{"compound": "Ru", "space_group": "P63/mmc", "system": "free-standing 1.17 nm thick (10-10) film, 10 atomic layers, both faces Ru-terminated and cut 0.78 Å above the next layer, with 8.7 N atoms/nm² adsorbed in an ordered layer on the top face", "method": "PBEsol on rescaled r²SCAN geometries", "remark": "functionals differ widely on its moments", "density of states at the Fermi level (per atom of the conductor) [states/(eV atom)]": 1.17}
{"compound": "bare Pt(111)", "system": "tetrakis(dimethylamido)hafnium adsorbed on a full inhibitor layer of bis(dimethylamino)dimethylsilane (bound by SiMe2(NMe2)2 → SiC6H17N2* + ½ H2; 1.2 per nm²), 1.67 nm² cell", "method": "optB88-vdW//r²SCAN+rVV10", "remark": "not checked against measurements", "molecular adsorption energy (negative if bound) [eV]": -1.31}
{"compound": "In-Ga-Zn oxide (amorphous, 2:1:2 metal atomic ratio)", "system": "O atom (bonded to 1 Ga and 3 Zn; 2.48 Å from the defect) at an O vacancy (charge +2; the missing O was bonded to 1 Ga and 3 Zn; nearest metals Ga at 2.1 Å, Zn at 2.2 Å, Zn at 2.3 Å, Zn at 2.7 Å and Zn at 3.2 Å)", "method": "r2SCAN", "remark": "not checked against measurements; a learned potential made the glass; includes a lasting rearrangement of the glass; without the cell's charged background, about 0.2 eV higher per unit of positive charge; with the core hole its sign may differ", "initial-state O 1s binding-energy shift (relative to its element's mean in the defect-free film) [eV]": 0.83, "initial-state O 1s binding-energy shift (relative to the same atom without the defect) [eV]": 0.59}
{"compound": "amorphous SiO2 with an amorphous HfO2 overlayer", "system": "Si atom (bonded to 3 O at 1.63 to 1.68 Å and 1 Si at 2.58 Å; 1.4 Å from the defect's centre; 2.0 Å into the amorphous SiO2 from the interface) at an O vacancy (charge 0; 3.1 Å into the amorphous SiO2 from the interface) in a stack", "method": "HSE06", "remark": "one small model of the interface", "intrinsic-atomic-orbital (IAO) charge of Si (ground state) [e]": 1.31}
{"compound": "pristine TiN(100)", "system": "(2,4-dimethylpentadienyl)(ethylcyclopentadienyl)ruthenium adsorbed on a full inhibitor layer of acetic acid (bound by AcOH → C2H3O2* + ½ H2; 5.6 per nm²), lateral cell area: 1.78 nm²", "method": "transition-state theory on optB88-vdW//r²SCAN+rVV10", "remark": "not checked against measurements; its electronic state is in doubt; with estimated vibrations", "log10 of the rate constant of molecular desorption in s⁻¹ (150 °C)": 11.3, "log10 of the rate constant of molecular desorption in s⁻¹ (250 °C)": 12.8}
{"compound": "the reaction P2* → 2 P* on Si-terminated NbSi2(10-12)", "method": "harmonic transition-state theory on r²SCAN+rVV10//rev-vdW-DF2", "remark": "the same calculation in rev-vdW-DF2 missed its lab check on barriers; the surface itself rearranges", "log10 of the forward rate constant in s⁻¹ (200 °C)": 3.8, "log10 of the forward rate constant in s⁻¹ (300 °C)": 5.4, "log10 of the forward rate constant in s⁻¹ (400 °C)": 6.5}
{"compound": "gas-phase reaction Rh(Me-amd)(CO)2 + H2 → RhH(CO)2 + HMe-amd", "system": "Me-amd: N,N'-dimethylacetamidinato", "method": "CCSD(T)//PBE0-D3(BJ)", "remark": "not checked against measurements; the saddle lies below the separated products; a lower saddle may have been missed; oxidative addition wasn't searched", "activation enthalpy at 298 K (one step, from separated reactants) [kJ/mol]": 79.1}
{"compound": "decomposition CH3CH(CH3)OH* → CH3CH(CH3)O* + H* over Al-terminated γ-TiAl(110)", "method": "harmonic transition-state theory on rev-vdW-DF2", "remark": "this method missed its lab check on barriers", "log10 of the forward rate constant in s⁻¹ (200 °C)": 10.6, "log10 of the forward rate constant in s⁻¹ (300 °C)": 11.0, "log10 of the forward rate constant in s⁻¹ (400 °C)": 11.3, "log10 of the backward rate constant in s⁻¹ (300 °C, per site at unit coverages)": -0.1, "log10 of the reaction probability per collision from the gas (300 °C)": 0.0}
{"compound": "In-Ga-Zn oxide (amorphous, 4:1:1 metal atomic ratio)", "system": "O atom (bonded to 2 Ga and 1 Zn at 1.88 to 1.92 Å), melt-quench model no. 3, without defects", "method": "r²SCAN with semicore states", "remark": "such values missed their lab check; a learned potential made the glass", "quadrupole coupling C_Q of ¹⁷O [MHz]": 3.49}
{"compound": "Zn(Me-amd)(C2H5) adsorbed on Ir(111)", "system": "Me-amd: N,N'-dimethylacetamidinate", "method": "rev-vdW-DF2", "shortest bond from adsorbate Zn to surface Ir [Å]": 2.55, "shortest bond from adsorbate N to surface Ir [Å]": 2.09, "shortest bond from adsorbate C to surface Ir [Å]": 2.10, "Zn-C bond length within the adsorbate [Å]": 1.98, "C-C bond length within the adsorbate [Å]": 1.52, "longest C-N bond length within the adsorbate [Å]": 1.49}
{"compound": "isolated neutral Si–Lu diatomic system", "system": "lowest state found, referenced to the free atoms", "method": "scalar-relativistic PBE0", "remark": "not checked against measurements", "interaction energy (0.6 Å apart) [eV]": 771.6, "interaction energy (0.7 Å apart) [eV]": 451.4, "interaction energy (0.8 Å apart) [eV]": 281.6, "interaction energy (0.9 Å apart) [eV]": 181.5, "interaction energy (1 Å apart) [eV]": 117.1, "interaction energy (1.1 Å apart) [eV]": 75.24}
{"compound": "diamond cubic elemental silicon", "space_group": "No. 227", "system": "(Au_Si–Al_Si) defect complex, spin magnetic moments of 2 and 1 μB in charge states 0 and -1, respectively", "method": "DD-r²SCAN", "remark": "the spin is unsure; such values missed their lab check", "emission width at 0 K (electron capture at charge 0) [eV]": 0.10, "emission width at 0 K (hole capture at charge -1) [eV]": 0.10}
{"compound": "NH2/NH-terminated a-Si3N4 (4.3 NH2 nm⁻², 4.3 NH nm⁻²)", "system": "surface N atom (bonded to 2 H and Si, and to Ga of the adsorbate; 0.9 Å below the adsorbate-free surface's top heavy atom) beside intact adsorbed GaMe3, surface coverage 0.86 nm⁻²", "method": "PBEsol ΔSCF on r²SCAN+rVV10 geometries", "remark": "its lab check passed, but had no case like this; one small patch, and a learned potential made the glass; the surface is metastable, as it has a lower form", "core-level N 1s binding energy (from the vacuum level of the adsorbate-free surface, calibrated to one measured line) [eV]": 402.98, "core-level N 1s binding-energy shift (relative to the substrate's own line) [eV]": 1.82}
{"compound": "Al substituting for Ni at the (110) twin boundary in MnP-type NiSi", "system": "2.94 solute atoms per nm²", "method": "r2SCAN", "remark": "the solute changed the boundary's structure", "shortest Al-Si distance [Å]": 2.48, "shortest Al-Ni distance [Å]": 2.51, "Bader charge of the Al solute [e]": 2.06, "expansion normal to the boundary, relative to the clean one [Å]": 0.15}
{"compound": "α-quartz silicon(IV) oxide", "space_group": "No. 154", "system": "(H_i–Va_Si) defect complex, charge -3, C1 symmetry, atom: the defect's H, with 1 O as neighbours", "method": "r2SCAN", "remark": "may depend on the cell's size and k-points", "single-atom (Einstein) wavenumber (stiffest axis, with all other atoms held) [cm-1]": 2152, "single-atom (Einstein) wavenumber (middle axis, with all other atoms held) [cm-1]": 1208, "single-atom (Einstein) wavenumber (softest axis, with all other atoms held) [cm-1]": 1013}
{"compound": "CHCHCHCHCHCHCHCH on the (111) surface of copper", "method": "optB88-vdW//rev-vdW-DF2", "remark": "the same calculation in rev-vdW-DF2 missed its lab check", "formation energy (against CH4(g) and H2(g)) [eV]": 9.95}